LuInGa2O6 (Cm) | DFT (PBE) | average electron effective mass: 0.25 m_e
Sn2GeSiO8 (Cmm2) | DFT (PBEsol) | average electron effective mass: 0.23 m_e
cubic KCdF3, pressure: 3 GPa | GLLB-SC | average electron effective mass: 0.53 m_e
HgAlGaS4 (P2) | DFT (PBEsol) | average electron effective mass: 0.22 m_e
GeBiSbTe4, freestanding sheet, uniaxial ε = -1.5% along the shortest lattice translation | DFT (PBEsol) | average electron effective mass: 0.10 m_e
Sn2GeSi3N8 (Pm), +2.4% strain along [001], no Poisson relaxation | DFT (PBE) (remark: doubtful: the cell isn't fully relaxed) | average electron effective mass: 0.31 m_e
Mo2S3Se (Pmm2) | GFN1-xTB (tight binding) (remark: doubtful: it relaxed to a cell whose proportions differ from the given one's by over 8%) | average electron effective mass: 0.81 m_e
Na4Br3Cl (Pm-3m), pressure: 1 GPa | DFT (LDA) | average electron effective mass: 0.31 m_e
Zn4SSe2Te (Pmm2), +2% strain along [100], no Poisson relaxation | DFT (PBEsol) | average electron effective mass: 0.10 m_e
Al3As2Sb (I-4m2) | DFT (LDA) (remark: doubtful) | average electron effective mass: 0.33 m_e
Ca2ScNbO6 (I4/m) | DFT (PBE) (remark: doubtful) | average electron effective mass: 1.00 m_e
calcite-type ScBO3 | AM05 | average electron effective mass: 1.43 m_e